DFT results

Crystal  Symmetry  Method  Remark  Result
GaBNP  Pmn2₁  HSE06  -  calculated minimum direct energy gap 2.503 eV
CoAgNi  P3m1  PBEsol  doubtful  D(E) averaged from about 0.4 eV below to about 0.4 eV above EF 1.080 states/eV per atom; largest atomic spin magnetic moment 1.824 μB